Simulation summary

PdSbY [P6$_3$mc]
functional: DFT (r2SCAN)
electron occupation of the 5p subshell per antimony atom: 3.8
occupied Sb 5p band center relative to the Fermi level: -3.74 eV

InMg$_6$Zn$_6$ [Immm]
functional: DFT (r2SCAN)
electron occupation of the 3d subshell per zinc atom: 10
occupied Zn 3d band center relative to the Fermi level: -7.79 eV
electron occupation of the 5s subshell per indium atom: 1.8
occupied In 5s band center relative to the Fermi level: -5.35 eV
electron occupation of the 5p subshell per indium atom: 3.2
occupied In 5p band center relative to the Fermi level: -2.88 eV

Ho2Mo3Si4 [P21/c]
functional: DFT (r2SCAN)
electron occupation of the 5d subshell per holmium atom: 2.4
occupied Ho 5d band center relative to the Fermi level: -3.05 eV
electron occupation of the 4d subshell per molybdenum atom: 5.4
occupied Mo 4d band center relative to the Fermi level: -2.63 eV
electron occupation of the 3p subshell per silicon atom: 2.7
occupied Si 3p band center relative to the Fermi level: -3.62 eV

AsK$_3$S$_{11}$Ta$_2$ [Cc]
functional: DFT (r2SCAN)
electron occupation of the 3p subshell per sulfur atom: 4.5
DOS-weighted average of E − E$_{VBM}$ over occupied S 3p states: -2.54 eV

Fr$_2$NbO$_4$Tl [I$\bar{4}$]
functional: DFT (r2SCAN)
electron occupation of the 6s subshell per thallium atom: 1.8
DOS-weighted average of E − E$_{VBM}$ over occupied Tl 6s states: -3.34 eV
electron occupation of the 6p subshell per thallium atom: 0.6
DOS-weighted average of E − E$_{VBM}$ over occupied Tl 6p states: -2.80 eV
electron occupation of the 4d subshell per niobium atom: 2.8
DOS-weighted average of E − E$_{VBM}$ over occupied Nb 4d states: -2.84 eV

Au$_3$Cs$_4$ [I$\bar{4}$3d]
functional: DFT (r2SCAN)
electron occupation of the 5p subshell per cesium atom: 6.0
occupied Cs 5p band center relative to the Fermi level: -10.73 eV
electron occupation of the 5d subshell per gold atom: 9.9
occupied Au 5d band center relative to the Fermi level: -4.22 eV

Hf$_3$N$_6$ScY$_2$ [C2/m]
functional: DFT (r2SCAN)
electron occupation of the 4d subshell per yttrium atom: 1.7
occupied Y 4d band center relative to the Fermi level: -4.15 eV
electron occupation of the 3d subshell per scandium atom: 1.5
occupied Sc 3d band center relative to the Fermi level: -3.75 eV
electron occupation of the 5d subshell per hafnium atom: 2.2
occupied Hf 5d band center relative to the Fermi level: -4.67 eV

K$_2$P$_2$Pd [Cmcm]
functional: r2SCAN+rVV10
electron occupation of the 3p subshell per potassium atom: 6.0
DOS-weighted average of E − E$_{VBM}$ over occupied K 3p states: -14.88 eV
electron occupation of the 4d subshell per palladium atom: 9.2
DOS-weighted average of E − E$_{VBM}$ over occupied Pd 4d states: -2.87 eV
electron occupation of the 3p subshell per phosphorus atom: 3.9
DOS-weighted average of E − E$_{VBM}$ over occupied P 3p states: -2.91 eV

B2 InLa
functional: DFT (r2SCAN)
electron occupation of the 5d subshell per lanthanum atom: 2.2
occupied La 5d band center relative to the Fermi level: -1.74 eV
electron occupation of the 4f subshell per lanthanum atom: 0.1
occupied La 4f band center relative to the Fermi level: -0.99 eV
electron occupation of the 5s subshell per indium atom: 1.2
occupied In 5s band center relative to the Fermi level: -5.35 eV

Br$_4$OTaTl [C2]
functional: r2SCAN+rVV10
electron occupation of the 2p subshell per oxygen atom: 4.8
DOS-weighted average of E − E$_{VBM}$ over occupied O 2p states: -3.76 eV
electron occupation of the 4p subshell per bromine atom: 5.3
DOS-weighted average of E − E$_{VBM}$ over occupied Br 4p states: -2.06 eV

Ca$_2$CuPt$_4$Sb$_3$ [P$\bar{4}$m2]
functional: DFT (r2SCAN)
electron occupation of the 5d subshell per platinum atom: 9.2
occupied Pt 5d band center relative to the Fermi level: -3.62 eV
electron occupation of the 3d subshell per copper atom: 9.8
occupied Cu 3d band center relative to the Fermi level: -2.37 eV
electron occupation of the 5s subshell per antimony atom: 1.6
occupied Sb 5s band center relative to the Fermi level: -10.39 eV

Bi$_6$O$_{12}$Zr [R$\bar{3}$]
functional: DFT (r2SCAN)
electron occupation of the 6s subshell per bismuth atom: 1.7
occupied Bi 6s band center relative to the Fermi level: -8.20 eV
electron occupation of the 6p subshell per bismuth atom: 1.3
occupied Bi 6p band center relative to the Fermi level: -3.86 eV
electron occupation of the 4d subshell per zirconium atom: 1.8
occupied Zr 4d band center relative to the Fermi level: -3.33 eV

CrN$_2$Sr [P2$_1$/c]
functional: DFT (r2SCAN)
electron occupation of the 3d subshell per chromium atom: 4.4
DOS-weighted average of E − E$_{VBM}$ over occupied Cr 3d states: -3.59 eV
electron occupation of the 2p subshell per nitrogen atom: 4.3
DOS-weighted average of E − E$_{VBM}$ over occupied N 2p states: -4.19 eV

CoSn$_2$Y [Cmcm]
functional: DFT (r2SCAN)
electron occupation of the 4d subshell per yttrium atom: 2.2
occupied Y 4d band center relative to the Fermi level: -2.63 eV
electron occupation of the 3d subshell per cobalt atom: 8.0
occupied Co 3d band center relative to the Fermi level: -1.72 eV
electron occupation of the 5s subshell per tin atom: 1.4
occupied Sn 5s band center relative to the Fermi level: -7.96 eV

CaRh2Ga2B [P4/mmm]
functional: DFT (r2SCAN)
electron occupation of the 4d subshell per rhodium atom: 8.3
occupied Rh 4d band center relative to the Fermi level: -3.66 eV
electron occupation of the 4s subshell per gallium atom: 1.2
occupied Ga 4s band center relative to the Fermi level: -7.29 eV
electron occupation of the 4p subshell per gallium atom: 2.3
occupied Ga 4p band center relative to the Fermi level: -3.35 eV

Y4Au3Al [Pmm2]
functional: DFT (r2SCAN)
electron occupation of the 4d subshell per yttrium atom: 2.1
occupied Y 4d band center relative to the Fermi level: -2.12 eV
electron occupation of the 5d subshell per gold atom: 9.5
occupied Au 5d band center relative to the Fermi level: -5.12 eV
electron occupation of the 3p subshell per aluminum atom: 2.6
occupied Al 3p band center relative to the Fermi level: -1.81 eV